According to HISS, an In dangling bond (backed by two As and two O) with added OH near the interface of Al2O3 on In-terminated InAs(001) (1.0 Å beneath interface 1 in InAs, upper cation-terminated (001) InAs–Al2O3 interface) (remark: one site in one model; shallow levels aren't counted; a lower structure may be missing; the passivant also bonds to other atoms) has a lowest-energy charge state over the entire InAs bandgap of 0.00 e.